DFT results

| Formula | Space group | System | Functional | Remark | Result | observed |
|---|---|---|---|---|---|---|
| BaNi₃FeO₈ | C2/m | at 600 K | r2SCAN+U | - | cubic forces at classical thermal displacements percent of harmonic 19; four phonon percent of heat carrying phonons scattering 9; tunnelling percent of conductivity 7 | - |
| BaCaTi₂O₆ | Amm2 | - | r²SCAN | - | strongest Raman line 679 cm-1; strongest Raman line percent of area 11; strongest Raman line efficiency 230 ×10⁻⁹ per cm per sr; total Raman efficiency 2200 ×10⁻⁹ per cm per sr; mean electronic permittivity 4.82 | - |
| K₃Na₂LiTeO₆ | Cc | - | r²SCAN | - | largest Pockels coefficient 1.28 pm/V; largest n3r 5.78 pm/V; largest n3r over the permittivity along the field 0.58 pm/V | - |
| alpha-Ga4GeO8 | C2/m | - | r²SCAN | - | mean electronic permittivity 3.60; mean static permittivity 9.9; mean polar phonon 76 meV; mean phonon 51 meV | - |
| hafnium | P6₃/mmc | - | PBEsol+SOC | - | resistivity at 300 K 58.0 μΩ cm | Hf (hcp, P63/mmc): resistivity 35.1 μΩ cm (293 K) |
| calcium triphosphide | P1̄ | negative charge carriers (e⁻) | r2SCAN+SOC | The undoped crystal's own electrons and holes change the coefficient by 10 μV/K or more up to 10¹⁹ per cm³ at 300 K, up to 10¹⁹ at 600 K and up to 10²⁰ at 900 K, and the second set's often at heavier doping and lower temperature too. Those values hang on the gap, and on giving electrons and holes the same relaxation time. r2SCAN usually makes a gap too narrow. HSE06 gives these bands a gap of 0.33 eV | highest power factor over relaxation time (with a coefficient of at least 100 microvolt per K, 900 K) 11 ×10¹⁰ W/(m K² s) | - |
| Sc₄Te₅Se | C2/m | at 600 K | r2SCAN+rVV10 | - | lattice thermal conductivity 1.4 W/(m K); isotopically pure lattice thermal conductivity 1.4 W/(m K); lattice thermal conductivity in 100 nm grains 1.1 W/(m K); lattice thermal diffusivity 0.94 mm²/s; isochoric heat capacity 1.44 MJ/(m³ K); heat capacity weighted anharmonic linewidth percent of frequency 4.1 | - |
| lithium tellurite | C2/c | - | r2SCAN+rVV10 | - | highest phonon frequency 818 cm-1; highest longitudinal phonon frequency at gamma 818 cm-1; mean phonon frequency 384 cm-1; Debye temperature of the mean phonon frequency 737 K; widest phonon gap 125 cm-1; zero point energy 71.4 meV/atom | - |
| AgAlSeS | Cc | - | HSE06 | - | electronic permittivity 5.42; refractive index 2.33; birefringence 0.073; reflectance below the gap 0.159; electronic polarisability 13.0 Å³ per formula unit | - |
| Bi₃InSe₆ | R3m | p-type conduction | HSE06+SOC | - | Seebeck coefficient at 900 K (doping 1e+18 per cm³) -94 μV/K; Seebeck coefficient at 900 K (doping 1e+19 per cm³) 151 μV/K; Seebeck coefficient at 900 K (doping 1e+20 per cm³) 193 μV/K; Seebeck coefficient at 900 K (doping 1e+21 per cm³) 123 μV/K | - |
| Ag₂SiS₃ | Cc | negative charge carriers (e⁻) | r2SCAN+SOC | - | Seebeck coefficient at 600 K (doping 1e+18 per cm³) -400 μV/K; Seebeck coefficient at 600 K (doping 1e+19 per cm³) -210 μV/K; Seebeck coefficient at 600 K (doping 1e+20 per cm³) -70 μV/K | - |
| Sr₂SnF₈ | C2/m | negative charge carriers (e⁻) | r2SCAN+SOC | - | Seebeck coefficient at 900 K (doping 1e+18 per cm³) -603 μV/K; Seebeck coefficient at 900 K (doping 1e+19 per cm³) -406 μV/K; Seebeck coefficient at 900 K (doping 1e+20 per cm³) -215 μV/K; Seebeck coefficient at 900 K (doping 1e+21 per cm³) -68 μV/K | - |